* KYIn$_2$Cl$_6$ [R3]: r2SCAN-L mean electron mass 0.99 m_e
* TaIr$_2$ [Cmmm]: vdW-DF2 density of states within about 0.2 eV of the Fermi level 0.517 states/eV per atom
* Zr$_2$Ti$_2$C$_3$ [C2/m], +3% shear strain between [001] and [010]: PET-OMAD-S (machine-learned potential) energy relative to the unstrained cell 5.137 meV/atom, shear stress 4.110 GPa
* Sr4ZnCdO6 [C2/m], at 6 GPa: HSE06 calculated band gap 2.24 eV
* AgIn$_8$ [I4/mmm], at 2 GPa: PET-OMat-S (machine-learned potential) volume 24.9 Å³/atom
* Y$_2$MnPt$_9$ [I4/mmm]: PET-OMat-S (machine-learned potential) (remark: not the ground state) volume 16.8 Å³/atom
* Sc$_5$OsPd$_4$ [P4/mmm]: PBEsol elastic constant C33 190.1 GPa, elastic constant C44 54.95 GPa, Poisson's ratio (Hill average) 0.326, longitudinal speed of sound in a polycrystal 5.001 km/s, transverse speed of sound in a polycrystal 2.542 km/s, elastic Debye temperature 329.1 K
* In$_2$Ga$_2$BAs$_5$ [Cm], +2% uniaxial strain along [100]: PBEsol volume 22.8 Å³/atom